rVV10 predicts that SO2 in P42/mbc has a lowest zone-center optical phonon frequency (negative if imaginary) of -129.6 cm⁻¹.
DFT (PBEsol) gives Li3AgBr2 in I4/mmm (remark: without LO-TO splitting) a highest Γ-point phonon frequency of 300 cm⁻¹.
DFT (PBEsol) predicts that YTaO4 in P4/nbm has a static dielectric constant of 30.7.
hybrid DFT (HSE06) gives Nb2Rh2BiSb in P-4m2 a calculated E_gap of 0.00 eV.
WC gives RbAsCl3F in P1 ((001) biaxial strain, ε = -1.5%) a calculated minimum direct energy gap of 3.683 eV.
PET-OMAD-S (machine-learned potential) gives Pt4Pd3Au5 in Cm a compression modulus of 207 GPa.
GFN1-xTB (tight binding) gives SnGe4Si7 in P3m1 a lowest zone-center optical phonon frequency (negative if imaginary) of 30.97 cm⁻¹.
DFT-LDA predicts that BaCuO2 in Cmmm has a mean density of states in a window of roughly ±0.4 eV centred on E_F of 0.378 states/eV per atom.
GW (G0W0@r2SCAN) gives RbAuC2 in P4/mmm a calculated E_gap of 3.68 eV.
DFT (PBEsol) predicts that In5AlAs2Sb4 in P3m1 has a lowest zone-center optical phonon frequency (negative if imaginary) of 23.93 cm⁻¹.
DFT (PBEsol) predicts that CaAuAg3 in I4mm has an atomic volume of 20.7 Å3/atom.
r2SCAN+D4 predicts that Rh2O3(II)-type In2O3 (uniaxially strained by -1.5% along [010]) has a strain energy E_s of 1.853 meV/atom and a longitudinal stress in uniaxial tension (+) or compression (−) of -3.179 GPa.
r2SCAN+rVV10 predicts that CaZrN2 in R-3m (4.5 GPa) has an atomic volume of 12.9 Å3/atom.
PET-MAD-S 1.6 (machine-learned potential) gives TiAlB4 in P6/mmm (1/1 SL) an atomic volume of 8.4 Å3/atom.
DFT (PBEsol) predicts that SrSnSeO6 in P312 (remark: doubtful) has a hole effective mass m_h* harmonically averaged over directions of 4.412 m_e.
PBEsol+D3 predicts that zinc-blende GaN in F-43m ((110) in-plane biaxial strain of -3%, no out-of-plane cell relaxation) has a calculated minimum direct energy gap of 1.891 eV. As measured, unstrained GaN (zincblende, F-43m) has a band gap of 3.23 eV (direct, modulated photoreflectance).
DFT (PBEsol) predicts that LaCuTe in P-6m2 (remark: doubtful) has a mean Fermi velocity ⟨v_F⟩ of 3.351 10⁵ m/s.
DFT (PBEsol) predicts that Y2CuAl3 in P3m1 has a mean density of states in a window of roughly ±0.2 eV centred on E_F of 0.469 states/eV per atom, a G_VRH of 54.23 GPa, a Hill-averaged Young's modulus of 132.5 GPa, an elastic stiffness c11 of 160.9 GPa, an elastic stiffness c12 of 55.93 GPa and an elastic stiffness c13 of 50.70 GPa.
DFT (PBEsol) gives MgZn2WAs4 in I-42m a mean density of states in a window of roughly ±0.2 eV centred on E_F of 0.115 states/eV per atom.
DFT (PBEsol) gives HfNb2Mo3 in Cmmm an aggregate compressional wave velocity V_P of 5.258 km s⁻¹, a S-wave velocity of the polycrystalline material of 2.515 km s⁻¹ and a Debye temperature from elastic wave velocities of 329.3 K.
r2SCAN+SOC gives Ta2GeSi3 in Cm an enthalpy of formation of -0.30 eV/atom.
HSE03 gives RhNi2Al3 in P-3m1 a mean density of states in a window of roughly ±0.2 eV centred on E_F of 0.440 states/eV per atom.
hybrid DFT (HSE06) predicts that InGaYP3 in P63mc has a calculated E_gap of 1.37 eV.
DFT (r2SCAN) gives Ga2Al2As3Sb in Cmm2 (uniaxially strained by +3% along [010]) a lowest zone-center optical phonon frequency (negative if imaginary) of 74.85 cm⁻¹.